Simulation summary

r2SCAN+D3(BJ)-ATM gives TiV2N(100) surface [P4/nmm] (4.5 Å thick film) a work function of 3.54 eV.

hybrid DFT (HSE06) predicts that MnFeB3(001) surface [Cmcm] (5.9 Å thick film) has a work function of 5.00 eV.

DFT-PBEsol gives Ti2CoIn(100) surface [C2/m] (6.2 Å thick film) a work function of 3.16 eV.

rev-vdW-DF2 predicts that a (110) film of LaYInGa (about 8 Å thick, with Sn for the outermost In) has a work function of 3.75 eV.